compound	system	theory	remark	result
amorphous SiO2 with an areal OH density of 4.1 groups/nm²	reaction O-H* + SiH2(NEt2)2 → O-SiH2(NEt2)* + HNEt2 (first ligand exchange), surface cell area 1.45 nm²	r2SCAN+rVV10	not checked against measurements; one patch of a glass that a learned potential made	reactant adsorption energy (negative if bound) -1.19 eV; net reaction energy including product desorption, from separated reactants to separated products -1.17 eV; E_rxn at the most stable site found (separated products vs. separated reactants) -1.38 eV
H-covered Si(111)	reaction PH3(g) + H* → PH2* + H2(g) (exchange with a surface group; the two bonds swap partners) at a surface Si atom, surface cell area 1.15 nm²	RPBE//r2SCAN+rVV10	not checked against measurements	reactant adsorption energy (negative if bound) 0.11 eV; net reaction energy including product desorption, from separated reactants to separated products -0.04 eV; pre-desorption reaction energy, from separated reactants to adsorbed products -0.03 eV; product desorption energy -0.01 eV